Formula	System	Method	Remark	Algebraically smallest eigenvalue of Pij, the elastic dipole tensor, in the +1 charge state with EF at the valence-band edge (positive if the crystal expands) [eV]	Intermediate principal value of the force dipole tensor (elastic dipole, positive for dilation of the crystal) in the +1 charge state, EF at the valence band top [eV]	Highest elastic dipole principal value for the defect with charge +1, Fermi level at the top of the valence band (expansion positive) [eV]
m-hafnium oxide	O vacancy defect paired with a S substitutional on O, minimum-energy configuration at every charge state	DD-r2SCAN	the supercell may bias an open shell's anisotropy; not checked against measurements	-3.2	7.7	13.2